Computed values

crystal, case, functional, remark, impurity segregation energy with respect to the substitutional position in bulk Ru (negative = attractive) [eV]
hcp Ru (112̄2)[11̄00] symmetric tilt grain boundary containing Pt, "Ru substitutional site, 2.3 Å off the boundary plane, 1 solute/0.95 nm²", r2SCAN, this method missed its lab check, -0.02